Simulation summary

behierite (tantalum orthoborate) / DFT (r2SCAN) / Raman efficiency of the most intense line above 50 cm⁻¹ 228.8 10⁻⁹ per cm and steradian / total Raman scattering efficiency above 50 cm⁻¹ (excluding LO modes) 673.4 10⁻⁹ per cm and steradian / fraction of the total integrated Raman intensity in the strongest peak 34 % / highest Γ-point phonon frequency without LO–TO splitting 1004 cm^-1
SrLaVO5 (P21/c, no. 14) / DFT (r2SCAN) / Raman efficiency of the most intense line above 50 cm⁻¹ 118.2 10⁻⁹ per cm and steradian / total Raman scattering efficiency above 50 cm⁻¹ (excluding LO modes) 830.4 10⁻⁹ per cm and steradian / fraction of the total integrated Raman intensity in the strongest peak 14 % / highest Γ-point phonon frequency without LO–TO splitting 929 cm^-1